DFT results

Task: estimate the rSCAN result for the (111) surface of diamond cubic Si [Fd-3m] (9.4 Å film, hydrogen-capped) (remark: doubtful: it includes the strain energy of another functional's geometry).
Answer: γ (relative to bulk and molecular H2) 0.098 J m-2

Q: What does PBE give for the (001) surface of Ge [P43212] (9.0 Å film, hydrogen-capped)?
A: The γ (relative to bulk and molecular H2) is 0.486 J m-2.

Task: estimate the PET-OMAD-S (machine-learned potential) result for the (110) facet of zinc-blende SiGe (7.8 Å film, hydrogen-capped).
Answer: γ (relative to bulk and molecular H2) 0.227 J m-2

Q: What does PBE give for the (11-20) facet of SnGeSi [P3m1, no. 156] (4.2 Å film, hydrogen-capped) (remark: doubtful: it includes the strain energy of another functional's geometry)?
A: The γ (relative to bulk and molecular H2) is 0.152 J m-2.

Task: estimate the PET-OMAD-S (machine-learned potential) result for the (11-20) facet of Si2GeSn [R3m, no. 160] (6.1 Å film, hydrogen-capped).
Answer: γ (relative to bulk and molecular H2) 0.166 J m-2

Q: What does PET-OMAD-S (machine-learned potential) give for the (0001) facet of hexagonal diamond Sn (3.8 Å film, hydrogen-capped)?
A: The γ (relative to bulk and molecular H2) is 0.389 J m-2.

Q: What does SCAN give for the (100) facet of GeSi5 [Imm2, no. 44] (7.8 Å film, hydrogen-capped) (remark: doubtful: it includes the strain energy of another functional's geometry)?
A: The γ (relative to bulk and molecular H2) is 0.157 J m-2.

Task: estimate the PET-OMAD-S (machine-learned potential) result for the (11-20) surface of SnSi2Ge3 [P3m1] (8.2 Å film, hydrogen-capped).
Answer: γ (relative to bulk and molecular H2) 0.205 J m-2

Q: What does LDA give for the (100) facet of Ge3Si [C2/m, no. 12] (19.5 Å film, hydrogen-capped) (remark: doubtful: it includes the strain energy of another functional's geometry)?
A: The γ (relative to bulk and molecular H2) is 0.284 J m-2.

Q: What does r2SCAN give for the (11-20) surface of Si3Ge2Sn [P3m1] (6.0 Å film, hydrogen-capped) (remark: doubtful: it includes the strain energy of another functional's geometry)?
A: The γ (relative to bulk and molecular H2) is 0.183 J m-2.

Task: estimate the PBEsol result for the (100) facet of Si5C [I-4m2, no. 119] (7.1 Å film, hydrogen-capped).
Answer: γ (relative to bulk and molecular H2) -0.300 J m-2

Task: estimate the PBEsol result for the (10-10) facet of SnGe3 [P-3m1, no. 164] (14.4 Å film, hydrogen-capped).
Answer: γ (relative to bulk and molecular H2) 0.289 J m-2

Task: estimate the PBEsol result for the (100) facet of SiSn [Imm2, no. 44] (6.3 Å film, hydrogen-capped).
Answer: γ (relative to bulk and molecular H2) 0.241 J m-2

Task: estimate the LDA result for the (111) facet of cubic diamond (C) (4.1 Å film, hydrogen-capped) (remark: doubtful: it includes the strain energy of another functional's geometry).
Answer: γ (relative to bulk and molecular H2) -1.054 J m-2

Task: estimate the PBE result for the (010) facet of SnSi5 [Imm2, no. 44] (5.9 Å film, hydrogen-capped) (remark: doubtful: it includes the strain energy of another functional's geometry).
Answer: γ (relative to bulk and molecular H2) 0.138 J m-2

Task: estimate the PBE result for the (10-10) facet of wurtzite SiC (10.7 Å film, hydrogen-capped).
Answer: γ (relative to bulk and molecular H2) -0.060 J m-2

Q: What does LDA give for the (11-20) facet of SnGeSi4 [P3m1, no. 156] (8.1 Å film, hydrogen-capped) (remark: doubtful: it includes the strain energy of another functional's geometry)?
A: The γ (relative to bulk and molecular H2) is 0.101 J m-2.

Task: estimate the PBE result for the (11-20) facet of GeSi3 [R3m, no. 160] (5.8 Å film, hydrogen-capped) (remark: doubtful: it includes the strain energy of another functional's geometry).
Answer: γ (relative to bulk and molecular H2) 0.080 J m-2

Q: What does AM05 give for the (11-20) surface of Sn2GeSi [R3m] (8.5 Å film, hydrogen-capped) (remark: doubtful: it includes the strain energy of another functional's geometry)?
A: The γ (relative to bulk and molecular H2) is 0.052 J m-2.

Task: estimate the MACE-MPA-0 (machine-learned potential) result for the (100) facet of SiGe5 [I-4m2, no. 119] (6.0 Å film, hydrogen-capped).
Answer: γ (relative to bulk and molecular H2) 0.304 J m-2

Task: estimate the PBE result for the (10-10) facet of SnGe [P63mc, no. 186] (3.7 Å film, hydrogen-capped) (remark: doubtful: it includes the strain energy of another functional's geometry).
Answer: γ (relative to bulk and molecular H2) 0.358 J m-2

Task: estimate the r2SCAN result for the (11-20) surface of Ge2Si [P3m1] (4.0 Å film, hydrogen-capped) (remark: doubtful: it includes the strain energy of another functional's geometry).
Answer: γ (relative to bulk and molecular H2) 0.256 J m-2

Q: What does SevenNet-0 (machine-learned potential) give for the (110) facet of Ge2Si3 [C2/m, no. 12] (7.7 Å film, hydrogen-capped)?
A: The γ (relative to bulk and molecular H2) is 0.143 J m-2.

Task: estimate the PET-MAD-S 1.6 (machine-learned potential) result for the (11-20) facet of SnSiGe2 [R3m, no. 160] (4.1 Å film, hydrogen-capped).
Answer: γ (relative to bulk and molecular H2) 0.345 J m-2